Task: estimate the r²SCAN result for the amorphous hafnium oxide/largely disordered Ta3Be interface, with 2 O/nm² at the interface (remark: a learned potential made the glass; this method failed its lab check).
Answer: effective work function 3.702 eV

Task: estimate the r²SCAN result for the amorphous hafnium silicate/zirconium interface (remark: a learned potential made the glass; this method failed a lab check: effective work function on HfO₂).
Answer: effective work function 4.000 eV

Task: estimate the r²SCAN result for the amorphous alumina/crystalline trititanium aluminide interface, with 4.5 O/nm² at the interface (remark: a learned potential made the glass; this method failed its lab check).
Answer: effective work function 3.734 eV

Task: estimate the r²SCAN result for crystalline Nb3YN4 on amorphous ZrO2 with 4.5 O/nm² between them (remark: a learned potential made the glass; this method failed its lab check).
Answer: effective work function 4.307 eV